Calculated properties

Task: estimate the GGA-PBEsol result for a (001) film of IrRh2 (about 11 Å thick, with Ni for the outermost Ir).
Answer: average DOS within approximately ±0.2 eV of the Fermi level 1.490 states/eV per atom

Q: What does r²SCAN give for the (110) surface of Pd2ZnIn (Fm-3m) (4.4 Å film)?
A: The WF is 4.4 eV.

Q: What does HSE12s give for the Ag_Pd defect (site 1 of 4) in Pd₉Al₂Bi (#123) (1 in 36)?
A: The average DOS within approximately ±0.4 eV of the Fermi level is 0.357 states/eV per atom.

Q: What does GGA-PBEsol give for Ga₄AlP₄As(100) (#119) (3.9 Å film)?
A: The E_vac − E_VBM is 5.4 eV.